First-principles data

When the etch step Cl2(g) → Cl (held as an anion, near the surface but with no covalent bond to it) + Cl (on the site's neighbour Si and the site's own Si), with the surface's Si-Si (the named bond) parted (the first reaction of Cl2 near the Si-Si back bond of (*Ge)(*Si)SiCl2; once the site has reacted with 1 Cl2; Ge in place of one of the site's Si neighbours) on Si(100)-(2×1):Cl with one Cl per dimer atom (simulation cell of 1.18 nm²) is calculated with r2SCAN+rVV10 (remark: includes the strain of a crowded layer), the ZPE(TS) − ZPE(adsorbed reactant) is -0.01 eV, the change in zero-point energy from the separated reactants to the transition state is 0.00 eV, the vibrational zero-point correction to ΔE_ads of the unreacted molecule is 0.01 eV and the vibrational zero-point correction to the product energy with respect to the infinitely separated reactants is 0.03 eV.
We ran r2SCAN+rVV10 on the etch step (*Ge)GeH2(OH) + H2O(g) → *GeH + GeH2(OH)2(g) (H2O breaking the last Ge-Ge back bond) on Ge(111):H (1 H per top Ge) (simulation cell of 1.25 nm²) and found that its ZPE(TS) − ZPE(adsorbed reactant) is 0.00 eV, its change in zero-point energy from the separated reactants to the transition state is 0.07 eV, its vibrational zero-point correction to ΔE_ads of the unreacted molecule is 0.07 eV and its change in zero-point energy from isolated reactants to isolated products is -0.02 eV.
We ran r2SCAN+rVV10 on the etch step HBr(g) → Br (on 1 Zr) + H (on 1 O), with the surface's Zr-F and Zr-F formed, and O-Zr and Zr-F parted (HBr splitting its H-Br bond, starting over Zr and O) on fluorinated monoclinic ZrO2(-111), with 18.0 F per nm² (1.33 nm² cell) (remark: the saddle covers only a later part of the step; the surface is metastable, as it has a lower form) and found that its ZPE(TS) − ZPE(adsorbed reactant) is -0.04 eV and its change in zero-point energy from the separated reactants to the transition state is 0.00 eV.
We ran r2SCAN+rVV10 on the reaction N-H* + SiHMe(OEt)2 → N-SiHMe(OEt)* + EtOH (first ligand exchange) on β-Si3N4(0001) with respective NH2 and NH surface densities of 6.0 and 6.0 nm⁻² (in-plane supercell area of 1.50 nm²) and found that its ΔE_ZPE for the forward barrier from the adsorbed state is -0.06 eV, its ZPE(TS) − ZPE(separated reactants) is -0.06 eV, its ΔZPE_ads (pre-reaction state) is 0.00 eV and its zero-point vibrational energy (ZPVE) correction to the energy of reaction, from separated reactants to separated products is -0.02 eV.
We ran r2SCAN+rVV10 on the reaction O-H* + TiCp(OMe)3 → O-Ti(C5H5)(OMe)2* + MeOH (first ligand exchange) on α-cristobalite SiO2(101) with 4.9 single silanols per nm² (1.63 nm² cell) and found that its ΔE_ZPE for the forward barrier from the adsorbed state is -0.07 eV, its ZPE(TS) − ZPE(separated reactants) is -0.04 eV, its ΔZPE_ads (pre-reaction state) is 0.02 eV and its zero-point vibrational energy (ZPVE) correction to the energy of reaction, from separated reactants to separated products is -0.01 eV.
When the reaction O-H* + O-Zr(C5H5)(NMe2)2* → (O)2Zr(C5H5)(NMe2)* + HNMe2 (later ligand exchange; following O-H* + ZrCp(NMe2)3 → O-Zr(C5H5)(NMe2)2* + HNMe2; the grafted Zr is bonded to two O of the surface) on hydroxylated monoclinic-phase HfO2 (-111), OH site density 2.3 per nm² terminal plus 2.3 per nm² bridging (A = 1.31 nm² per surface cell) is calculated with r2SCAN+rVV10, the ZPE contribution to the activation energy is -0.15 eV and the zero-point vibrational energy (ZPVE) correction to the reaction energy for forming the separated products is -0.06 eV.
When the reaction OH* + MeOH → OMe* + H2O (surface group's replacement) on anatase TiO2(001) surface hydroxylated with 4.7 singly coordinated (terminal) OH per nm² (A = 1.28 nm² per surface cell) is calculated with r2SCAN+rVV10, the zero-point correction to Ea from the adsorbed state is -0.10 eV, the ZPE correction to the apparent activation barrier, measured from the separated reactants is -0.03 eV, the zero-point vibrational contribution to ΔE_ads in the pre-reaction state is 0.07 eV and the zero-point correction to ΔE_rxn, from the separated reactants to the separated products is -0.04 eV.
When the etch step COF2(g) → COF (on 1 Al and 1 O) + F (on 1 Al), with the surface's O-Al parted (COF2 breaking its C-F bond) on bare surface of noncrystalline Al2O3 (simulation cell of 1.11 nm²) is calculated with r2SCAN+rVV10 (remark: one patch of a glass that a learned potential made; the path starts from an adduct; the saddle covers only a later part of the step), the ZPE(TS) − ZPE(adsorbed reactant) is -0.02 eV.
We ran r2SCAN+rVV10 on the reaction PH2C(CH3)3(g) → PHC(CH3)3* + H* (dissociative adsorption; PHC(CH3)3 goes to the Ga atom and H to the P atom) at two bonded surface atoms (bare Ga and bare P) on adsorbate-free GaP(110) (in-plane supercell area of 1.25 nm²) and found that its ΔE_ZPE for the forward barrier from the adsorbed state is -0.12 eV, its ZPE(TS) − ZPE(separated reactants) is -0.09 eV, its ΔZPE_ads (pre-reaction state) is 0.03 eV and its zero-point correction to the energy of reaction, from isolated reactants to the product is 0.00 eV.
When the etch step (*C)3Si• + CH2F2(g) → (*C)3SiF + CH2F(g) (the dangling bond taking F from CH2F2) on 4H-SiC(0001), with one H on each top Si atom (0.98 nm² cell) is calculated with r2SCAN+rVV10 (remark: on the hexagonally stacked one of this polytype's two terraces), the ZPE(TS) − ZPE(adsorbed reactant) is -0.08 eV, the change in zero-point energy from the separated reactants to the transition state is -0.06 eV, the vibrational zero-point correction to ΔE_ads of the unreacted molecule is 0.02 eV and the change in zero-point energy from isolated reactants to isolated products is -0.13 eV.
When the reaction H2 → H* + H* (dissociative adsorption) on adsorbate-free Pd(111) (A = 1.05 nm² per surface cell) is calculated with r2SCAN+rVV10 (remark: r2SCAN+rVV10's magnetism here may be an artefact), the zero-point correction to Ea from the adsorbed state is -0.06 eV, the ZPE correction to the apparent activation barrier, measured from the separated reactants is 0.02 eV, the zero-point vibrational contribution to ΔE_ads in the pre-reaction state is 0.08 eV and the ΔE_ZPE of the product state, referenced to the separated reactants is 0.06 eV.
We ran r2SCAN+rVV10 on the reaction C5H5* + H* → CpH (ligand's removal by adsorbed hydrogen; following CpH → C5H5* + H*) on adsorbate-free Pt(111) (A = 1.07 nm² per surface cell) (remark: its electronic state is in doubt) and found that its ZPE contribution to the activation energy is -0.07 eV and its zero-point vibrational energy (ZPVE) correction to the reaction energy for forming the separated products is 0.06 eV.